DFT results

Cu2SiSe3 in Cc | DFT-r2SCAN | Cu 3d orbital occupancy per atom 9.8 | occupied Cu 3d band centre relative to the VBM -2.07 eV | Si 3p orbital occupancy per atom 2.3 | Se 4p orbital occupancy per atom 4.6 | occupied Se 4p band centre relative to the VBM -4.23 eV
Cu2MnSnSeS3 in Cm | DFT-r2SCAN | Cu 3d orbital occupancy per atom 9.7 | occupied Cu 3d band centre relative to the VBM -1.84 eV | Mn 3d orbital occupancy per atom 5.3 | occupied Mn 3d band centre relative to the VBM -3.24 eV | Sn 5s orbital occupancy per atom 1.3 | occupied Sn 5s band centre relative to the VBM -8.95 eV
orthorhombic TiSnBi in Fddd, #70 | DFT-r2SCAN | Ti 3d orbital occupancy per atom 3.0 | occupied Ti 3d band center relative to the Fermi level -1.33 eV | Sn 5s orbital occupancy per atom 1.6 | occupied Sn 5s band center relative to the Fermi level -7.06 eV | Sn 5p orbital occupancy per atom 2.7 | occupied Sn 5p band center relative to the Fermi level -2.63 eV
K2LiInMo3O12 in P21 | DFT-r2SCAN | Mo 4d orbital occupancy per atom 3.4 | occupied Mo 4d band centre relative to the VBM -3.25 eV | O 2p orbital occupancy per atom 4.8 | occupied O 2p band centre relative to the VBM -1.59 eV
C18H12BeN2O2S2 in Aea2 | r²SCAN+rVV10 | N 2p orbital occupancy per atom 3.5 | occupied N 2p band centre relative to the VBM -5.46 eV | H 1s orbital occupancy per atom 0.7 | occupied H 1s band centre relative to the VBM -6.38 eV | C 2p orbital occupancy per atom 2.8 | occupied C 2p band centre relative to the VBM -5.22 eV
orthorhombic AcZr₂F₁₁ in Ibam, #72 | DFT-r2SCAN | F 2p orbital occupancy per atom 5.5 | occupied F 2p band centre relative to the VBM -1.45 eV
C8H7N3O in P21/c | r²SCAN+rVV10 | N 2p orbital occupancy per atom 3.4 | occupied N 2p band centre relative to the VBM -5.20 eV
tetragonal YbOs₂Si₂ in I4/mmm, #139 | DFT-r2SCAN | Si 3p orbital occupancy per atom 2.8 | occupied Si 3p band center relative to the Fermi level -3.98 eV
monoclinic AgInO(SO₄) in C2/c, #15 | DFT-r2SCAN | Ag 4d orbital occupancy per atom 9.9 | occupied Ag 4d band centre relative to the VBM -1.30 eV | In 5s orbital occupancy per atom 0.6 | occupied In 5s band centre relative to the VBM -5.94 eV | In 5p orbital occupancy per atom 0.7 | occupied In 5p band centre relative to the VBM -5.37 eV
cubic Ba₂EuCmO₆ in Fm-3m, #225 | DFT-r2SCAN | Ba 5p orbital occupancy per atom 5.9 | occupied Ba 5p band centre relative to the VBM -12.20 eV | Eu 5d orbital occupancy per atom 1.3 | occupied Eu 5d band centre relative to the VBM -3.18 eV | Eu 4f orbital occupancy per atom 6.2 | occupied Eu 4f band centre relative to the VBM -0.94 eV
Sc2(TeO3)3 in P21/c | DFT-r2SCAN | O 2p orbital occupancy per atom 5.0 | occupied O 2p band centre relative to the VBM -2.47 eV
Mg2HgCdSe4 in I-42m | r²SCAN+rVV10 | Hg 5d orbital occupancy per atom 10 | occupied Hg 5d band centre relative to the VBM -6.01 eV | Cd 4d orbital occupancy per atom 10 | occupied Cd 4d band centre relative to the VBM -7.66 eV | Se 4p orbital occupancy per atom 5.3 | occupied Se 4p band centre relative to the VBM -1.81 eV
orthorhombic TiGa₂ in Cmmm, #65 | DFT-r2SCAN | Ti 3d orbital occupancy per atom 3.0 | occupied Ti 3d band center relative to the Fermi level -1.77 eV | Ga 4s orbital occupancy per atom 1.0 | occupied Ga 4s band center relative to the Fermi level -6.82 eV | Ga 4p orbital occupancy per atom 2.2 | occupied Ga 4p band center relative to the Fermi level -3.91 eV
hexagonal Sc₂AgZn₆ in P6/mmm, #191 | DFT-r2SCAN | Sc 3d orbital occupancy per atom 2.3 | occupied Sc 3d band center relative to the Fermi level -1.78 eV | Ag 4d orbital occupancy per atom 9.9 | occupied Ag 4d band center relative to the Fermi level -5.06 eV | Zn 3d orbital occupancy per atom 10 | occupied Zn 3d band center relative to the Fermi level -7.53 eV
La2Pd3Sn4Ge in P-4m2 | DFT-r2SCAN | La 5d orbital occupancy per atom 2.1 | occupied La 5d band center relative to the Fermi level -2.27 eV | La 4f orbital occupancy per atom 0.2 | occupied La 4f band center relative to the Fermi level -1.58 eV | Pd 4d orbital occupancy per atom 9.3 | occupied Pd 4d band center relative to the Fermi level -3.46 eV
orthorhombic MoAl₆ in Cmcm, #63 | DFT-r2SCAN | Mo 4d orbital occupancy per atom 6.0 | occupied Mo 4d band center relative to the Fermi level -2.01 eV | Al 3p orbital occupancy per atom 2.0 | occupied Al 3p band center relative to the Fermi level -3.72 eV
monoclinic FeInCr₂O₈ in C2/m, #12 | r²SCAN+U | Fe 3d orbital occupancy per atom 5.7 | occupied Fe 3d band centre relative to the VBM -6.63 eV | In 5s orbital occupancy per atom 0.5 | occupied In 5s band centre relative to the VBM -7.07 eV | In 5p orbital occupancy per atom 0.6 | occupied In 5p band centre relative to the VBM -5.64 eV
monoclinic Pd₃PtSb in C2/m, #12 | DFT-r2SCAN | Sb 5p orbital occupancy per atom 3.1 | occupied Sb 5p band center relative to the Fermi level -4.78 eV
orthorhombic Cs(HF)(H₂PO₄) in Pbca, #61 | DFT-r2SCAN | O 2p orbital occupancy per atom 5.0 | occupied O 2p band centre relative to the VBM -2.54 eV | F 2p orbital occupancy per atom 5.7 | occupied F 2p band centre relative to the VBM -2.51 eV
tetragonal SrPd₉Ge₂ in I4₁/amd, #141 | DFT-r2SCAN | Pd 4d orbital occupancy per atom 9.4 | occupied Pd 4d band center relative to the Fermi level -2.74 eV | Ge 4s orbital occupancy per atom 1.4 | occupied Ge 4s band center relative to the Fermi level -9.24 eV | Ge 4p orbital occupancy per atom 2.6 | occupied Ge 4p band center relative to the Fermi level -4.40 eV
tetragonal Sc₂HfSi₂ in P4/mbm, #127 | DFT-r2SCAN | Sc 3d orbital occupancy per atom 1.9 | occupied Sc 3d band center relative to the Fermi level -1.62 eV | Hf 5d orbital occupancy per atom 3.0 | occupied Hf 5d band center relative to the Fermi level -1.53 eV | Si 3p orbital occupancy per atom 3.2 | occupied Si 3p band center relative to the Fermi level -2.69 eV
monoclinic C₈H₈O in P2₁/c, #14 | r²SCAN+rVV10 | C 2p orbital occupancy per atom 2.8 | occupied C 2p band centre relative to the VBM -4.16 eV | H 1s orbital occupancy per atom 0.7 | occupied H 1s band centre relative to the VBM -4.85 eV | O 2p orbital occupancy per atom 4.6 | occupied O 2p band centre relative to the VBM -2.84 eV
orthorhombic CaZn₂AlSi in Imm2, #44 | DFT-r2SCAN | Zn 3d orbital occupancy per atom 9.9 | occupied Zn 3d band center relative to the Fermi level -7.95 eV | Al 3p orbital occupancy per atom 2.9 | occupied Al 3p band center relative to the Fermi level -3.87 eV | Si 3p orbital occupancy per atom 3.8 | occupied Si 3p band center relative to the Fermi level -3.36 eV
tetragonal Y₃Co₂Au in P4/mmm, #123 | DFT-r2SCAN | Y 4d orbital occupancy per atom 2.3 | occupied Y 4d band center relative to the Fermi level -1.88 eV | Co 3d orbital occupancy per atom 7.8 | occupied Co 3d band center relative to the Fermi level -1.80 eV | Au 5d orbital occupancy per atom 9.6 | occupied Au 5d band center relative to the Fermi level -5.06 eV